Calculated properties

orthorhombic La2SnO2S3 in Pnma, (011) surface, top layer La, then S, from the bulk band edges | HSE | CBM depth below vacuum: 2.70 eV
monoclinic Sr2ZnTeO6 in C2/m, (001) surface, top layer a half-occupied layer of Zn, then O, from the bulk band edges | r²SCAN | CBM depth below vacuum: 2.92 eV
tetragonal titanium platinum bismuth antimonide (Ti3Pt4Bi2Sb2) in I-42m, (001) surface, top layer a half-occupied layer of TiBi2, then 2 Pt, from the bulk band edges | HSE | CBM depth below vacuum: 3.45 eV
monoclinic Ni3Mo2O8(TeO3) in C2/m, (11-1) surface, top layer O, then NiO, O and NiO2, from the bulk band edges | r2SCAN+U | CBM depth below vacuum: 3.97 eV
orthorhombic thallium cadmium bromide (TlCdBr3) in Pnma, (001) surface, top layer Br, then Tl, from the bulk band edges | HSE | CBM depth below vacuum: 2.99 eV
monoclinic strontium gallium arsenide (SrGa2As2) in P2/m, (001) surface, top layer SrGa, then As, from the bulk band edges | HSE | CBM depth below vacuum: 2.61 eV
CaBi2O4 in C2/m, (001) surface, ending in O over Bi, from the bulk band edges | HSE | CBM depth below vacuum: 3.36 eV
high-temperature monoclinic bismuth(III) phosphate, (010) surface, top layer O, then BiPO2, from the bulk band edges | r²SCAN | CBM depth below vacuum: 3.28 eV
monoclinic magnesium tantalum nitride (Mg2TaN3) in C2/m, (131) surface, top layer Mg2TaN3, then Mg2TaN3, from the bulk band edges | HSE | CBM depth below vacuum: 2.75 eV
Ge8Te7Se in R3m, (11-20) surface, ending in Ge4Te3Se over Ge, from the bulk band edges | HSE | CBM depth below vacuum: 4.12 eV
monoclinic barium neodymium ruthenium oxide (Ba2NdRuO6) in C2/m, (100) surface, top layer 2 O, then NdRu, from the bulk band edges | r²SCAN (remark: 4f levels left out) | CBM depth below vacuum: 3.49 eV
orthorhombic CuGaTeSe in I212121, (011) surface, top layer Se, then Ga, from the bulk band edges | HSE | CBM depth below vacuum: 4.23 eV
monoclinic Zr(C2O4)(OH)2 in C2/c, (10-1) surface, top layer O, then H, from the bulk band edges | HSE | CBM depth below vacuum: 3.10 eV
half-Heusler TiIrSb in F-43m, (110) surface, ending in TiIrSb over TiIrSb, from the bulk band edges | HSE | CBM depth below vacuum: 3.04 eV
LaInPO in R-3m, (01-12) surface, ending in In over P, from the bulk band edges | r²SCAN | CBM depth below vacuum: 2.33 eV
Cu2GaAlS4 in I-4, (101) surface, ending in Cu over S, Cu, S and Al, from the bulk band edges | r²SCAN | CBM depth below vacuum: 3.65 eV